Calculated properties

| Compound | Symmetry | Theory | Result |
|---|---|---|---|
| VFe2Pd6 | C2/m | r²SCAN | mean Bader basin volume (V) 10.3 Å³; mean Bader basin volume (Fe) 11.2 Å³; mean Bader basin volume (Pd) 16.0 Å³ |
| Sc₂GaSb | Cmcm | r²SCAN | mean Bader basin volume (Sc) 12.6 Å³; mean Bader basin volume (Ga) 28.2 Å³; mean Bader basin volume (Sb) 38.0 Å³ |
| Ca₂AlNbO₆ | I4/m | r²SCAN | mean Bader basin volume (Ca) 11.6 Å³; mean Bader basin volume (Al) 3.1 Å³; mean Bader basin volume (Nb) 8.5 Å³; mean Bader basin volume (O) 12.7 Å³ |
| Rb₃Ge₂Cl₇ | I4/mmm | r2SCAN+rVV10 | mean Bader basin volume (Rb) 29.3 Å³; mean Bader basin volume (Ge) 15.1 Å³; mean Bader basin volume (Cl) 32.7 Å³ |
| Y₁₀NiZn₃ | P6₃/mmc | r²SCAN | mean Bader basin volume (Y) 22.3 Å³; mean Bader basin volume (Ni) 31.4 Å³; mean Bader basin volume (Zn) 34.3 Å³ |
| Zr₆CN₃ | R3 | r²SCAN | mean Bader basin volume (Zr) 15.7 Å³; mean Bader basin volume (C) 14.9 Å³; mean Bader basin volume (N) 12.6 Å³ |
| Sr2FeIrO6 | P21/c | r2SCAN+U | mean Bader basin volume (Sr) 15.6 Å³; mean Bader basin volume (Fe) 7.3 Å³; mean Bader basin volume (Ir) 10.8 Å³; mean Bader basin volume (O) 12.1 Å³ |
| Sr₂Ca₃Ga₄ | P2₁/c | r²SCAN | mean Bader basin volume (Sr) 23.6 Å³; mean Bader basin volume (Ca) 16.9 Å³; mean Bader basin volume (Ga) 43.5 Å³ |
| PdPt₆In | P4/mmm | r²SCAN | mean Bader basin volume (Pd) 13.7 Å³; mean Bader basin volume (Pt) 16.5 Å³; mean Bader basin volume (In) 12.5 Å³ |
| CaZrNbIr₂ | I4̄m2 | r²SCAN | mean Bader basin volume (Ca) 14.3 Å³; mean Bader basin volume (Zr) 14.8 Å³; mean Bader basin volume (Nb) 16.9 Å³; mean Bader basin volume (Ir) 30.6 Å³ |
| V₆C₃N | R3 | r²SCAN | mean Bader basin volume (V) 9.6 Å³; mean Bader basin volume (C) 11.0 Å³; mean Bader basin volume (N) 9.8 Å³ |
| RbCeHg2I8 | P-1 | r2SCAN+U | mean Bader basin volume (Rb) 31.5 Å³; mean Bader basin volume (Ce) 22.6 Å³; mean Bader basin volume (Hg) 28.6 Å³; mean Bader basin volume (I) 54.4 Å³ |